{"compound": "Hf₃Zr₃AlBi₂", "space_group": "P-62m, #189", "system": "neutral Zr on the Bi site (ZrBi), 27-atom cell, from the pure elements", "method": "PBEsol", "formation energy [eV]": 3.0}
{"compound": "Mg₂YAg", "space_group": "Cmcm, #63", "system": "neutral Y on the Mg site (YMg), 32-atom cell, from the pure elements", "method": "PBEsol", "formation energy [eV]": 0.6}